When gaseous Ru(PhEt) (PhEt: ethylbenzene) is calculated with PW6B95-D3(BJ)//ωB97X-V (remark: the singlet is spin-contaminated, so the true gap may be twice this), the energy of the singlet relative to the triplet is 30.1 kJ/mol.
When gaseous Ni(NH2NH)Cl is calculated with ωB97M-V//ωB97X-D3(BJ) (remark: a ground state's spin is unsure), the energy of the singlet relative to the triplet is 6.3 kJ/mol.
We ran r²SCAN-D4//ωB97X-D3(BJ) on gaseous MoOI2 (remark: the singlet is spin-contaminated, so the true gap may be twice this) and found that its energy of the singlet relative to the triplet is 24.1 kJ/mol.
We ran ωB97M(2)//PBE0-D3(BJ) on gaseous CoCp(CO)(NH3) (remark: a ground state's spin is unsure) and found that its energy of the singlet relative to the triplet is -115.8 kJ/mol.
We ran r²SCAN-D4//ωB97X-D3(BJ) on gaseous RhCl(PF3) (remark: the singlet is spin-contaminated, so the true gap may be twice this) and found that its energy of the singlet relative to the triplet is 28.0 kJ/mol.
When gaseous Ni(NH2NH)(tmeda)Cl (tmeda: tetramethylethylenediamine) is calculated with r²SCAN-D4//ωB97X-D3(BJ) (remark: a ground state's spin is unsure), the energy of the singlet relative to the triplet is -5.3 kJ/mol.
When gaseous Ru(acac)2 (acac: acetylacetonato) is calculated with r²SCAN-D4//PBE0-D3(BJ), the energy of the singlet relative to the triplet is 74.4 kJ/mol.
We ran r²SCAN-D4//ωB97X-D3(BJ) on gaseous Mo(SiH3O)2I2 (remark: the singlet is spin-contaminated, so the true gap may be twice this) and found that its energy of the singlet relative to the triplet is 37.2 kJ/mol.
We ran PBE0-D3(BJ)//ωB97X-D3(BJ) on gaseous MoBr3Cl (remark: the singlet is spin-contaminated, so the true gap may be twice this) and found that its energy of the singlet relative to the triplet is 34.7 kJ/mol.
When gaseous Co(N(CH3)2)(CO)3 is calculated with PW6B95-D3(BJ)//ωB97X-D3(BJ) (remark: a ground state's spin is unsure), the energy of the singlet relative to the triplet is 17.6 kJ/mol.
We ran r²SCAN-D4//ωB97X-D3(BJ) on gaseous Mo(SiH3O)(OH)Br2 (remark: the singlet is spin-contaminated, so the true gap may be twice this) and found that its energy of the singlet relative to the triplet is 40.8 kJ/mol.
We ran PW6B95-D3(BJ)//ωB97X-D3(BJ) on gaseous Mo(N(CH3)2)Cl3 (remark: the singlet is spin-contaminated, so the true gap may be twice this) and found that its energy of the singlet relative to the triplet is 25.0 kJ/mol.
We ran PW6B95-D3(BJ)//ωB97X-D3(BJ) on gaseous Co(OC6H5)(CO)2 (remark: a ground state's spin is unsure) and found that its energy of the singlet relative to the triplet is 7.8 kJ/mol.
When gaseous Fe(CO)4 is calculated with ωB97M(2)//PBE0-D3(BJ) (remark: a ground state's spin is unsure), the energy of the singlet relative to the triplet is -34.8 kJ/mol.
When gaseous MoH3Cp is calculated with r²SCAN-D4//ωB97X-D3(BJ), the energy of the singlet relative to the triplet is 15.9 kJ/mol.
We ran PBE0-D3(BJ)//ωB97X-D3(BJ) on gaseous Mo(SiH3O)2F2 and found that its energy of the singlet relative to the triplet is 42.7 kJ/mol.
When gaseous Co(acac)(C2H4)2 (acac: acetylacetonato) is calculated with ωB97M(2)//PBE0-D3(BJ) (remark: a ground state's spin is unsure), the energy of the singlet relative to the triplet is -69.8 kJ/mol.
When gaseous Mo(CH3N(CH3)NH)Cl3 is calculated with PW6B95-D3(BJ)//ωB97X-D3(BJ) (remark: the singlet is spin-contaminated, so the true gap may be twice this), the energy of the singlet relative to the triplet is 32.4 kJ/mol.
We ran PW6B95-D3(BJ)//ωB97X-D3(BJ) on gaseous MoCl4 (remark: the singlet is spin-contaminated, so the true gap may be twice this) and found that its energy of the singlet relative to the triplet is 32.3 kJ/mol.
When gaseous Cu(CH3C(O)CHC(CH2)O)(acac) (acac: acetylacetonate) is calculated with r²SCAN-D4//ωB97X-D3(BJ) (remark: the singlet is spin-contaminated, so the true gap may be twice this), the energy of the singlet relative to the triplet is 2.9 kJ/mol.
We ran PBE0-D3(BJ)//ωB97X-D3(BJ) on gaseous IrHCl2 (remark: the singlet is spin-contaminated, so the true gap may be twice this; strong spin-orbit coupling is left out) and found that its energy of the singlet relative to the triplet is 20.8 kJ/mol.
We ran ωB97M-V//PBE0-D3(BJ) on gaseous Ru(thd)2 (thd: 2,2,6,6-tetramethyl-3,5-heptanedionato) and found that its energy of the singlet relative to the triplet is 53.3 kJ/mol.
When gaseous MoH(N(CH3)2)3 is calculated with r²SCAN-D4//ωB97X-D3(BJ), the energy of the singlet relative to the triplet is 16.4 kJ/mol.